DFT results

O interstitial near the Ge(001) interface with GeO2, 3.8 Å into the Ge from interface 1, bonded to 2 Ge at charge 0 | r2SCAN (remark: one site in one model; shallow levels aren't counted) | charge state of lowest formation energy over the whole Ge band gap 0.00 e
H interstitial near the Ge(001) interface with HfO2, 1.4 Å into the amorphous HfO2 from interface 2, the lower (001) face of Ge against HfO2, bonded to 1 O at charge +1, bonded to 2 Hf at charge -1 | HSE06 (remark: one site in one model; shallow levels aren't counted) | charge state of lowest formation energy over the whole Ge band gap 1 e